## Cd3HgZn3Te7 in R3m, rhombohedral, Mg on the Zn site (Mg(Zn)) (site 1 of 3), 1 of 9 replaced
LDA results
remark: doubtful: it includes the strain energy of another functional's geometry
substitutional energy: -1.30 eV

## (001) LiMgCl2Br surface in P21/m, monoclinic, 9.0 Å thin film
r2SCAN+rVV10 results
electron affinity: 2.61 eV

## (010) Ba2InPbP surface in P21/m, monoclinic, 9.5 Å thin film
HSEsol results
remark: doubtful: this k-mesh is coarse for a metal
E_vac − E_VBM: 3.39 eV

## Ba2ScTiO6 in Fm-3m, cubic
r²SCAN results
mean atomic volume: 13.6 Å³ per atom

## In2Ga2S3Te in Pm, Pb substituting for In (6-fold site), 1 in 8
PBEsol+D3(BJ) results
remark: doubtful: it includes the strain energy of another functional's geometry
substitutional energy: 0.94 eV

## YScPd4Sn2 in R-3m, Sb substituting for Sn, 1 in 8
PBEsol results
substitutional energy: 0.07 eV

## RhAl6Ge2 in P31m, trigonal, neutral missing Al atom (v(Al)) (11-fold site), 54-atom simulation cell
PBEsol results
electronic density of states near the Fermi level (within about 0.4 eV): 0.239 states/eV per atom

## Mg4Zn3CdS8 in P1, triclinic
PET-OMat-S (machine-learned potential) results
bulk modulus K: 59 GPa

## (010) Ca2Pt2GaSn3 surface in Cm, monoclinic, 10.9 Å thin film
r²SCAN results
electronic density of states near the Fermi level (within about 0.2 eV): 0.331 states/eV per atom

## (110) Fe5Pt4Pd surface in P2/m, monoclinic, 9.2 Å thin film
PET-OMat-S (machine-learned potential) results
surface energy γ: 2.17 J m⁻²

## HfSnS3Se in Imm2, (110) surface, 15.6 Å film
PBEsol results
calculated minimum direct band gap: 0.634 eV

## HfW2Fe9 in R-3m, rhombohedral
r2SCAN+rVV10 results
electronic density of states near the Fermi level (within about 0.4 eV): 0.670 states/eV per atom
spin polarization ratio near the Fermi energy: 6.96 %
largest local magnetic moment (spin contribution): 2.558 μB

## Ag3Zn3Ga2 in C2/m, (010) surface, 8.5 Å film
LDA results
remark: doubtful: it includes the strain energy of another functional's geometry
surface energy γ: 1.32 J m⁻²

## MoP in P3m1, trigonal, La on the Mo site (La(Mo)), 1 of 18 replaced
PET-MAD-S 1.6 (machine-learned potential) results
substitutional energy: 2.10 eV

## Cu4ZrS4 in I-42m, tetragonal
HSE06 results
calculated minimum direct band gap: 3.057 eV

## YAgOSe in R-3m, rhombohedral
SevenNet-l3i5 (machine-learned potential) results
single-crystal elastic constant C44: 40.54 GPa
Poisson's ratio (Voigt–Reuss–Hill average): 0.343
isotropic aggregate V_P: 4.394 km s⁻¹
polycrystalline shear wave velocity: 2.149 km s⁻¹
θ_D^el: 268.6 K

## (110) Ir3Pt surface in P4/mmm, tetragonal, 7.7 Å thin film
r2SCAN+SOC results
remark: doubtful: it includes the strain energy of another functional's geometry
surface energy γ: 2.81 J m⁻²

## La4BiAs2 in P21/m, monoclinic, Pb on the As site (Pb(As)), 1 of 8 replaced
r²SCAN results
substitutional energy: 2.31 eV

## Sc3In3Al2N8 in P3m1, trigonal, neutral In antisite on the Al site (In(Al)) (site 2 of 2), 32-atom host supercell, chemical potentials taken from the elemental phases
r2SCAN+rVV10 results
formation energy: 3.17 eV

## (110) Y4NbN5 surface in I4, tetragonal, 15.8 Å thin film
r²SCAN results
mean nearest-neighbour distance: 2.245 angstrom
film thickness measured between the outermost atomic centers: 14.70 angstrom
minimum distance between any two atoms: 1.955 angstrom

## InGa5As3Sb3 in Pmm2, orthorhombic, neutral missing Sb atom (v(Sb)) (site 3 of 3), 24-atom host supercell, chemical potentials taken from the elemental phases
PET-OMat-S+D3(BJ) (machine-learned potential) results
formation energy: 2.28 eV

## AuCoO2 in P63/mmc, hexagonal, Pb on the Co site (Pb(Co)), Pb doping level: 25%
LDA results
calculated energy of the lowest unoccupied state relative to the highest occupied state: 0.000 eV

## (001) LaRhAl2 surface in Cmcm, orthorhombic, 10.9 Å thin film
v2-sregTM results
electronic density of states near the Fermi level (within about 0.2 eV): 0.645 states/eV per atom

## Hf2ZrTaS8 in C2/m, sheet, 1 layer
MACE-MPA-0 (machine-learned potential) results
remark: doubtful: it includes the strain energy of another functional's geometry
ΔH_f: -1.42 eV per atom